Computed values

- Fe4Co3Ni9 (P-4m2): optB86b-vdW (remark: doubtful: it includes the strain energy of another functional's geometry) formation enthalpy -0.06 eV/atom
- As4 Ca3 In2 (C2/m): MS1 (remark: doubtful: it includes the strain energy of another functional's geometry) formation enthalpy -0.83 eV/atom
- C4 Mo2 Si1 Zr1 (P3m1): DFT (PBEsol) formation enthalpy 0.12 eV/atom
- In2 N1 Sb1 (Pmc2_1): DFT (PBEsol) formation enthalpy 0.15 eV/atom
- Ta3V2C5 (C2/m): SOGGA (remark: doubtful: it includes the strain energy of another functional's geometry) formation enthalpy -0.57 eV/atom
- CsLiMoO4 (P63): DFT (PBEsol) formation enthalpy -2.20 eV/atom
- Nb2 Te3 (C2/m): DFT (PBEsol) formation enthalpy -0.48 eV/atom
- Co1 P1 Te1 (P2_13): r2SCAN+rVV10 (remark: doubtful: it includes the strain energy of another functional's geometry) formation enthalpy -0.28 eV/atom
- Ca1 Ge1 Pd1 Sn1 (Cmc2_1): r2SCAN meta-GGA formation enthalpy -0.64 eV/atom
- Ag3 Cu2 Ir1 Ni1 (Cm): MACE-MPA-0 (machine-learned potential) formation enthalpy 0.25 eV/atom
- Cs1 Ga1 H4 (Pnma): DFT (PBEsol) (remark: doubtful: two programs disagree under PBEsol) formation enthalpy -0.18 eV/atom
- Se4 Sn1 Zr1 (Pmn2_1): rVV10 formation enthalpy -0.75 eV/atom
- ordered Ta0.5Nb0.5W2 (P-3m1): SOGGA (remark: doubtful: it includes the strain energy of another functional's geometry) formation enthalpy -0.07 eV/atom
- Bi1 In2 Ir1 O8 (Cmmm): optB88-vdW (remark: not the ground state; doubtful: it includes the strain energy of another functional's geometry) formation enthalpy -1.20 eV/atom
- pyrochlore yttrium iridate: HSE06 hybrid DFT formation enthalpy -2.12 eV/atom
- Cs2 I6 U1 (P-3m1): DFT (PBEsol) formation enthalpy -1.34 eV/atom
- Cu1 Mg5 (P-62m): DFT-LDA (remark: doubtful: it includes the strain energy of another functional's geometry) formation enthalpy 0.06 eV/atom
- Ba2 Ge3 La2 Si1 (Cm): MS-B86bl (remark: doubtful: it includes the strain energy of another functional's geometry) formation enthalpy -0.70 eV/atom
- Au1 In1 Te2 (I-42m): r2SCAN meta-GGA formation enthalpy -0.33 eV/atom
- S4 Sc5 Si1 (I4/m): DFT (PBEsol) formation enthalpy -1.79 eV/atom
- CaMgLa4Zn6 (I4/mmm): r2SCAN meta-GGA formation enthalpy -0.27 eV/atom
- Au3 Sr1 Zn2 (P6/mmm): BEEF-vdW (remark: doubtful: it includes the strain energy of another functional's geometry) formation enthalpy -0.41 eV/atom
- La4 O1 Sn2 (I4/mmm): MACE-MPA-0 (machine-learned potential) formation enthalpy -1.38 eV/atom
- O′3-type Na3SbCo2O6: r2SCAN+rVV10 (remark: doubtful: it includes the strain energy of another functional's geometry) formation enthalpy -1.62 eV/atom